{"compound": "GaN (wurtzite), In content 8.33% of cation sites", "system": "(0001) film, 0% epitaxial strain, one Ga₄₄In₄N₄₈ SQS supercell", "method": "DFT-PBEsol", "remark": "not checked against measurements", "cell parameter a [Å]": 3.212, "cell length c [Å]": 5.229}
{"compound": "RuAl", "space_group": "Pm-3m", "system": "under a constant hydrostatic pressure of 8 GPa, in shear on (110) along [001], other stresses relaxed, stress and strain counted from the hydrostatic state", "method": "DFT-r2SCAN", "remark": "run without spin, though a magnetic state lies lower at the highest stress", "shear stress based on instantaneous area at a shear strain γ of 1.4% [GPa]": 2.08, "shear stress based on instantaneous area at a shear strain γ of 3.5% [GPa]": 5.16, "shear stress based on instantaneous area at a shear strain γ of 7% [GPa]": 10.0, "shear stress based on instantaneous area at a shear strain γ of 10.5% [GPa]": 14.3, "shear stress based on instantaneous area at a shear strain γ of 14% [GPa]": 17.6, "shear stress based on instantaneous area at a shear strain γ of 17.5% [GPa]": 19.9}
{"compound": "bare Ru(0001)", "system": "C atom (in C12H13Ru; bonded to 2 H and 2 C; one of 2 alike) of reacted (benzene)(1,3-cyclohexadiene)ruthenium (split into C12H13Ru (on Ru) and H (on Ru)), coverage 0.99 per nm²", "method": "RPBE ΔSCF on r2SCAN+rVV10 geometries", "remark": "its lab check passed, but had no case like this; other products may be lower; the hole is probably overscreened in this small cell; a charge-transfer final state, so the main line may lie higher", "EB(C 1s) (EF = 0, calibrated to one experimental line) [eV]": 285.04}
{"compound": "an isolated pair of neutral Co and Ge atoms", "system": "lowest electronic state found, classical scattering by the repulsive part of the potential, Co striking Ge at rest, by laboratory energy", "method": "scalar-relativistic r2SCAN", "remark": "not checked against measurements", "Sn(E = 181 eV) [eV Å²]": 318, "Sn(E = 543 eV) [eV Å²]": 604, "Sn(E = 1811 eV) [eV Å²]": 1070, "Sn(E = 5434 eV) [eV Å²]": 1620}
{"compound": "polar orthorhombic (Pca21) ZrO2 with Al on 6.25% of the cation sites, Ce on 3.12% of the cation sites and compensating vacancies on 1.56% of the O sites", "system": "stress-free, one quasi-random Zr29Al2CeO63 cell, single domain, axis 1 the long one and 3 along the polarization as counted from fluorite", "method": "r2SCAN+rVV10", "remark": "not checked against measurements", "elastic constant C44 [GPa]": 78, "elastic constant C55 [GPa]": 64, "elastic constant C66 [GPa]": 103}
{"compound": "amorphous Si₃N₄ substrate covered with NH₂ at 4.3 per nm² and NH at 4.3 per nm²", "system": "etch step (*N)3Si(NH2) + HF(g) + HF(g) → (*N)3SiF + HF(g) + NH3(g) (HF replacing NH2, with a second HF as the proton's relay), four-coordinate Si site, Si-N = 1.72/1.75/1.77/1.77 Å in the initial state, 1.72 Å bond dissociates, 1.16 nm² periodic cell", "method": "HSE06-D3(BJ)//r2SCAN+rVV10", "remark": "one patch of a glass that a learned potential made; one site of one small amorphous model; the surface is metastable, as it has a lower form", "computed Eg of the thin slab before reaction, surface states included [eV]": 4.34, "highest occupied level of the slab relative to the vacuum level before reaction [eV]": -5.17, "lowest unoccupied orbital energy of the initial slab on the absolute vacuum scale [eV]": -0.83}
{"compound": "ZnO (wurtzite), Ca content 8.33% of cation sites", "system": "(0001) film, -2% epitaxial strain, one Zn₄₄Ca₄O₄₈ SQS supercell", "method": "DFT (LDA)", "remark": "not checked against measurements", "open-circuit longitudinal sound velocity along the c axis [km/s]": 6.76}
{"compound": "rhombohedral YOF", "system": "titanium on the yttrium site", "method": "G₀W₀@r2SCAN + r2SCAN relaxation energies", "remark": "less sure for a partly filled d or f shell; the host's gap may be too narrow; not converged with the cell's size; not checked against measurements", "transition level ε(+/0) measured from the VBM [eV]": 4.50}